First-principles data

Within DFT (r2SCAN), MgTi4SnC2 in P-6m2 is found to have a C 2p-band center vs. EF (occupied states) of -3.59 eV. Within DFT (r2SCAN), Hf2Ti4Sn3C3 in C2/c is found to have a Sn 5p-band center vs. EF (occupied states) of -3.55 eV, a C 2p electron count per atom (filled states) of 3.4 and a C 2p-band center vs. EF (occupied states) of -3.80 eV. scandium gold aluminum carbide (Sc2AuAlC) in No. 123 was studied in DFT (r2SCAN), where its C 2p-band center vs. EF (occupied states) equals -3.64 eV. Within DFT (r2SCAN), Hg4InBr in P-1 is found to have a Br 4p-band center vs. EF (occupied states) of -3.57 eV. potassium thallium lead chloride (K2TlPbCl6) in No. 14 was studied in r²SCAN+rVV10, where its Pb 6s-band center vs. EF (occupied states) equals -6.83 eV, its Pb 6p electron count per atom (filled states) equals 1.3, its Cl 3p electron count per atom (filled states) equals 5.5 and its Cl 3p-band center vs. EF (occupied states) equals -2.77 eV. Within DFT (r2SCAN), InCr2S4 in Fd-3m is found to have a S 3p-band center vs. EF (occupied states) of -4.52 eV. yttrium gallium selenide (Y4GaSe3) in No. 221 was studied in DFT (r2SCAN), where its Se 4p-band center vs. EF (occupied states) equals -4.92 eV. Within DFT (r2SCAN), sodium protactinium titanium sulfide (Na2PaTi2S6) in No. 12 is found to have a S 3p-band center vs. EF (occupied states) of -3.82 eV. uranium manganese carbide (U2Mn2C3) in No. 12 was studied in DFT (r2SCAN), where its C 2p-band center vs. EF (occupied states) equals -3.80 eV. Within r²SCAN+rVV10, La6SbAs3P2 in C2/m is found to have a Sb 5p-band center vs. EF (occupied states) of -1.48 eV, an As 4s electron count per atom (filled states) of 1.6, an As 4s-band center vs. EF (occupied states) of -9.62 eV, an As 4p electron count per atom (filled states) of 3.9, an As 4p-band center vs. EF (occupied states) of -1.63 eV and a P 3p electron count per atom (filled states) of 4.0. lanthanum manganese selenide (LaMn4Se8) in No. 166 was studied in r²SCAN+rVV10, where its Se 4p-band center vs. EF (occupied states) equals -3.05 eV. Y6C2SeS3 in C2/m was studied in DFT (r2SCAN), where its S 3p-band center vs. EF (occupied states) equals -4.79 eV. Within DFT (r2SCAN), Y3ScAs4 in P2/c is found to have an As 4p-band center vs. EF (occupied states) of -2.36 eV. Within DFT (r2SCAN), Ag2SbTeSe4 in No. 15 is found to have a Te 5s-band center vs. EF (occupied states) of -11.23 eV, a Te 5p electron count per atom (filled states) of 3.6, a Te 5p-band center vs. EF (occupied states) of -3.54 eV, a Se 4p electron count per atom (filled states) of 4.5 and a Se 4p-band center vs. EF (occupied states) of -3.30 eV. Within DFT (r2SCAN), HoPdAs in Pnma is found to have an As 4p-band center vs. EF (occupied states) of -3.97 eV. rock salt LaBi was studied in r²SCAN+rVV10, where its Bi 6p-band center vs. EF (occupied states) equals -1.68 eV. V4SnC2P in P-6m2 was studied in DFT (r2SCAN), where its C 2p-band center vs. EF (occupied states) equals -4.51 eV, its P 3p electron count per atom (filled states) equals 3.6 and its P 3p-band center vs. EF (occupied states) equals -4.39 eV. Within r²SCAN+rVV10, La8Bi4SbTe3 in No. 166 is found to have a Bi 6p-band center vs. EF (occupied states) of -2.28 eV, a Sb 5s electron count per atom (filled states) of 1.5, a Sb 5s-band center vs. EF (occupied states) of -9.22 eV, a Sb 5p electron count per atom (filled states) of 3.8, a Sb 5p-band center vs. EF (occupied states) of -2.43 eV and a Te 5s electron count per atom (filled states) of 1.6. Within r²SCAN+rVV10, NdSbTe in No. 129 is found to have a Te 5s-band center vs. EF (occupied states) of -10.61 eV, a Te 5p electron count per atom (filled states) of 4.5 and a Te 5p-band center vs. EF (occupied states) of -2.21 eV. Hf4CTe5 in No. 12 was studied in DFT (r2SCAN), where its Te 5p-band center vs. EF (occupied states) equals -2.79 eV. Within r²SCAN+rVV10, In7Bi3 intermetallic in No. 65 is found to have a Bi 6p-band center vs. EF (occupied states) of -2.84 eV. La4Bi3Se in P2/c was studied in r²SCAN+rVV10, where its Bi 6p-band center vs. EF (occupied states) equals -2.26 eV, its Se 4p electron count per atom (filled states) equals 4.6 and its Se 4p-band center vs. EF (occupied states) equals -4.16 eV. potassium strontium cerium sulfide (K3SrCe2S6) in No. 12 was studied in r²SCAN+rVV10, where its S 3p-band center vs. EF (occupied states) equals -2.27 eV. Within r²SCAN+rVV10, potassium europium chloride (KEu2Cl6) in No. 162 is found to have a Cl 3p-band center vs. EF (occupied states) of -3.06 eV.